At the PBEsol level, Ir4Ru intermetallic (space group I4/m, no. 87) shows a V/N of 13.9 Å³/atom.
At the PET-MAD-S 1.6 (machine-learned potential) level, magnesium beryllium carbide (MgBeC) (space group F-43m, no. 216) shows a V/N of 9.9 Å³/atom.
At the PBEsol level, YLu2AlN (space group P4/mmm) shows a V/N of 19.8 Å³/atom.
According to r2SCAN, LaPd2GaGe (space group P4/nmm) has a V/N of 19.5 Å³/atom.